{"compound": "Ni3Pa2O8", "space_group": "C2/m", "method": "r2SCAN+U", "shear modulus [GPa]": 40, "Young's modulus [GPa]": 110}